Simulation summary

r²SCAN with HSE06 band edges run on α-quartz SiO2 in P3221, Pb on Si's site (remark: spin-orbit coupling matters here, and is left out; the host's gap may be too narrow) finished: transition level above valence band (0/-1) = 4.64 eV, transition level below conduction band (0/-1) = 3.16 eV, transition level above valence band (-1/-2) = 4.92 eV, transition level below conduction band (-1/-2) = 2.87 eV
DD-PBE0 run on O-site F in amorphous In-Ga mixed oxide ([In]:[Ga] = 1:2), original local environment of the O site: 2 Ga at 1.85 and 2.21 Å, 2 In at 2.12 and 2.19 Å (remark: a learned potential made the glass; not checked against measurements; one site in one model; the ion has left its site, so it's more like an interstitial near a neutral vacancy) finished: transition level below conduction band (+1/-1) = -0.15 eV